Calculated properties

| Crystal | Case | Method | Remark | Integrated s spin density within the atom's PAW sphere [electrons] | α minus β p-electron population in the atom's PAW sphere [electrons] | Atomic d spin population ρd within the PAW radius [electrons] |
|---|---|---|---|---|---|---|
| amorphous phase of InGaZnO4 (3 K/ps quench) | In atom (neighbours O at 2.10, 2.16, 2.19, 2.25, 2.25 and 2.43 Å; nearest metal In at 3.10 Å; 2.49 Å from the defect) at interstitial H (charge 0; as H on metal; nearest metals Zn at 1.8 Å, Zn at 1.9 Å, In at 2.5 Å, Ga at 2.8 Å and Zn at 3.4 Å) | LAK on r2SCAN geometries | a learned potential made the glass; the structure isn't a minimum in HSE06; this form is never the stable one in HSE06 | -0.003 | -0.004 | -0.001 |